m-ZrO2, interstitial Cl atom by r2SCAN with HSE06 band edges (remark: a lower state may be missing; a charge may not be stable; such peaks were too low in GaN) -> vertical emission energy for radiative electron capture by the 0 state 1.89 eV
rhombohedral MoS2, In at the Mo position by r2SCAN+rVV10 with HSE06 band edges (remark: such peaks were too low in GaN; this method missed its lab check on levels) -> vertical emission energy for radiative electron capture by the 0 state 0.90 eV
AlN, Na at the Al position by r2SCAN with HSE06 band edges + a polaron self-interaction correction (remark: such peaks were too low in GaN) -> vertical emission energy for radiative electron capture by the -1 state 2.63 eV
HfZrO4 (P21, no. 4), Ti at the Zr position, an ordered alloy by r2SCAN with HSE06 band edges (remark: such peaks were too low in GaN; this method missed its lab check on levels) -> emission peak energy for radiative hole capture in charge state -1 3.12 eV
3C-SiC (F-43m), Co on C's site by r2SCAN with HSE06 band edges (remark: such peaks were too low in GaN; this method missed its lab check on levels) -> vertical emission energy for radiative electron capture by the +2 state 1.29 eV